First-principles data

1. reaction Ru(CH2CHCHCH2)(PhEt)* + O* → Ru(CH2CHCCH2)(PhEt)* + OH* on Ru(10-15) precovered with 5.9 O per nm², 1.69 nm² cell, PhEt: ethylbenzene: rev-vdW-DF2 (remark: this method missed its lab check on clean surfaces' barriers; the layer rearranges into a higher form than its reference, and a lower one may exist; the search may have missed a lower arrangement of the layer; the clean surface's cell may differ in width) transition-state energy relative to that on the clean surface, both referenced to the gas phase 1.96 eV